DFT results

1. individual osmium adatom on the surface of monolayer 1T-PtSe<sub>2</sub>: r2SCAN+rVV10 (remark: may depend on the cell and k-mesh; functionals disagree on its spin) minimum adatom–Se distance at the TS of the lowest-barrier hop 2.34 Å, saddle-point height over the outermost atom of the clean surface, lowest-energy hopping path 1.40 Å, Bader partial charge at the lowest-barrier hop's transition state 0.24 e, absolute Hirshfeld spin moment of the adatom at the saddle point of the easiest hop 1.94 μB
2. Rh monomer on monolayer MoSe<sub>2</sub>: r2SCAN+rVV10 minimum adatom–Se distance at the TS of the lowest-barrier hop 2.39 Å, saddle-point height over the outermost atom of the clean surface, lowest-energy hopping path 1.76 Å, Bader partial charge at the lowest-barrier hop's transition state 0.11 e, absolute Hirshfeld spin moment of the adatom at the saddle point of the easiest hop 0.78 μB